crystal  space group  functional  result
Ca5In2Sb6  Pbam  r2SCAN+rVV10  electron density-of-states effective mass 0.68 m0; electron effective density of states (Nc) at 300 K 1.4e+19 cm^-3; gap to the next-higher conduction band 0.00 eV; effective mass (holes) 0.41 m0; m_h* (DOS) 1.3 m0; effective density of states in the valence band at 300 K 3.8e+19 cm^-3
Ti2ON2  P1  r2SCAN  electron density-of-states effective mass 0.95 m0; electron effective density of states (Nc) at 300 K 2.3e+19 cm^-3; gap to the next-higher conduction band 0.65 eV; effective mass (holes) 1.5 m0; m_h* (DOS) 2.1 m0; effective density of states in the valence band at 300 K 7.9e+19 cm^-3
C16H14N2O4Pb  C2/c  r2SCAN+rVV10  electron density-of-states effective mass 9.4 m0; electron effective density of states (Nc) at 300 K 7.2e+20 cm^-3; gap to the next-higher conduction band 0.00 eV; effective mass (holes) 4.7 m0; m_h* (DOS) 5.5 m0; effective density of states in the valence band at 300 K 3.3e+20 cm^-3
Cu2Co3Mn3O16  Cm  r2SCAN+U  electron density-of-states effective mass 8.5 m0; electron effective density of states (Nc) at 300 K 6.2e+20 cm^-3; energy distance to the next-lowest conduction band with the same spin orientation 0.01 eV; ΔE from CBM to opposite-spin CBM 0.17 eV; effective mass (holes) 9.6 m0; m_h* (DOS) 6.4 m0
C22H30N4O2  P-1  r2SCAN+rVV10  electron density-of-states effective mass 4.4 m0; electron effective density of states (Nc) at 300 K 2.3e+20 cm^-3; gap to the next-higher conduction band 1.33 eV; effective mass (holes) 9.0 m0; m_h* (DOS) 13 m0; effective density of states in the valence band at 300 K 1.2e+21 cm^-3
Cs2ReClF6  C2/m  r2SCAN  electron density-of-states effective mass 5.2 m0; electron effective density of states (Nc) at 300 K 3e+20 cm^-3; energy distance to the next-lowest conduction band with the same spin orientation 4.41 eV; ΔE from CBM to opposite-spin CBM 0.83 eV; effective mass (holes) 32 m0; m_h* (DOS) 14 m0
vanadium fluorophosphate  P-1  r2SCAN+U  electron density-of-states effective mass 4.0 m0; electron effective density of states (Nc) at 300 K 2e+20 cm^-3; energy distance to the next-lowest conduction band with the same spin orientation 0.15 eV; ΔE from CBM to opposite-spin CBM 0.88 eV; effective mass (holes) 8.0 m0; m_h* (DOS) 8.3 m0
barium zirconium sulfide  C2/m  r2SCAN+rVV10  electron density-of-states effective mass 0.30 m0; electron effective density of states (Nc) at 300 K 4.1e+18 cm^-3; gap to the next-higher conduction band 1.51 eV; effective mass (holes) 0.72 m0; m_h* (DOS) 2.2 m0; effective density of states in the valence band at 300 K 8.3e+19 cm^-3
NaBi2USe6  R3  r2SCAN+rVV10  electron density-of-states effective mass 6.5 m0; electron effective density of states (Nc) at 300 K 4.2e+20 cm^-3; energy distance to the next-lowest conduction band with the same spin orientation 0.02 eV; ΔE from CBM to opposite-spin CBM 0.45 eV; effective mass (holes) 0.69 m0; m_h* (DOS) 0.61 m0
C15H14N2O2  P-1  r2SCAN+rVV10  electron density-of-states effective mass 5.0 m0; electron effective density of states (Nc) at 300 K 2.8e+20 cm^-3; gap to the next-higher conduction band 0.08 eV; effective mass (holes) 10 m0; m_h* (DOS) 9.6 m0; effective density of states in the valence band at 300 K 7.5e+20 cm^-3
LiIn3As2Se2  P-4m2  r2SCAN+rVV10  electron density-of-states effective mass 0.087 m0; electron effective density of states (Nc) at 300 K 6.4e+17 cm^-3; gap to the next-higher conduction band 1.44 eV; effective mass (holes) 0.57 m0; m_h* (DOS) 1.4 m0; effective density of states in the valence band at 300 K 4e+19 cm^-3
Tl2SeI2Br4  I4/m  r2SCAN+rVV10  electron density-of-states effective mass 1.4 m0; electron effective density of states (Nc) at 300 K 4.1e+19 cm^-3; gap to the next-higher conduction band 0.95 eV; effective mass (holes) 1.4 m0; m_h* (DOS) 4.6 m0; effective density of states in the valence band at 300 K 2.5e+20 cm^-3
Ba3(PO4)2  P21/c  r2SCAN  electron density-of-states effective mass 0.59 m0; electron effective density of states (Nc) at 300 K 1.1e+19 cm^-3; gap to the next-higher conduction band 0.73 eV; effective mass (holes) 8.2 m0; m_h* (DOS) 7.4 m0; effective density of states in the valence band at 300 K 5.1e+20 cm^-3
C16H15N3O2  Cc  r2SCAN+rVV10  electron density-of-states effective mass 2.1 m0; electron effective density of states (Nc) at 300 K 7.6e+19 cm^-3; gap to the next-higher conduction band 0.37 eV; effective mass (holes) 19 m0; m_h* (DOS) 8.5 m0; effective density of states in the valence band at 300 K 6.2e+20 cm^-3
Al2AmSe4  Cccm  r2SCAN+rVV10  electron density-of-states effective mass 0.44 m0; electron effective density of states (Nc) at 300 K 7.4e+18 cm^-3; energy distance to the next-lowest conduction band with the same spin orientation 0.10 eV; ΔE from CBM to opposite-spin CBM 0.44 eV; effective mass (holes) 15 m0; m_h* (DOS) 8.7 m0
Rb2SbClF6  C2/m  r2SCAN  electron density-of-states effective mass 1.0 m0; electron effective density of states (Nc) at 300 K 2.7e+19 cm^-3; gap to the next-higher conduction band 3.19 eV; m_h* (DOS) 34 m0; effective density of states in the valence band at 300 K 5.1e+21 cm^-3; ΔE(VB1–VB2) 0.15 eV